AgScSe2 in No. 227 was studied in r²SCAN+rVV10, where its total magnetic moment per atom equals 0.00 μB/atom.